Calculated properties

We ran TASK on cubic CaSiO3 perovskite in Pm-3m (-1.5% uniaxial strain along [001]) (remark: doubtful) and found that its harmonic average of the effective mass of holes over crystal directions is 0.857 m₀.
We ran PBEsol+SOC on LaOs2 in Fd-3m (on the lattice of UOs2) and found that its D(E) averaged from about 0.2 eV below to about 0.2 eV above E$_{F}$ is 1.040 states/eV per atom.
When CsScCdF6 in P312 is calculated with SevenNet-0 (machine-learned potential), the ΔE$_{f}$ is -3.12 eV/atom.
We ran EV93 on Li$_{2}$AgF$_{3}$ in P-3m1, no. 164 (at 4.5 GPa) and found that its median of the optical transition energies is 9.850 eV.
We ran PET-OMAD-S (machine-learned potential) on Na$_{4}$Ga$_{4}$As$_{3}$P in P1, no. 1 and found that its ΔE$_{f}$ is -0.38 eV/atom.
When TaCr$_{5}$ in Cmmm, no. 65 is calculated with mBEEF, the D(E) averaged from about 0.2 eV below to about 0.2 eV above E$_{F}$ is 0.581 states/eV per atom.
We ran HSE06+D3 on N3Cl in Cmc21 (at 1 GPa) and found that its mean atomic volume is 16.7 A^3/atom.
When TiRuFeAl in F-43m is calculated with PBEsol, the lattice constant a is 5.911 Å, the volumetric mass density is 7.454 g cm⁻³ and the average nearest-neighbour interatomic distance is 2.560 Å.